Computed values

When the decomposition of the MoBr adsorbate to Mo and Br adatoms on silicon-terminated Mo3Si(110) is calculated with rev-vdW-DF2, the Mo-Br separation at the saddle point for the dissociating bond is 4.01 Å, the TS imaginary mode frequency with a frozen slab (absolute value) is 36 cm⁻¹, the q_Bader(ads) at the TS is -0.31 e and the zero-point energy contribution to the forward activation barrier is -0.01 eV.